Simulation summary

W_4 cluster on the clean TiC(100) surface, most stable horizontal arrangement by r²SCAN+rVV10 -> shortest W-W distance in the cluster 2.44 Å, shortest adsorbate–C(surface) distance 1.96 Å, net Bader charge of the cluster 0.97 e, net spin magnetization of the cluster by Hirshfeld partitioning 2.2 Bohr magnetons, adhesion energy of the cluster to the support, without cluster relaxation energy (positive = attractive) 12.47 eV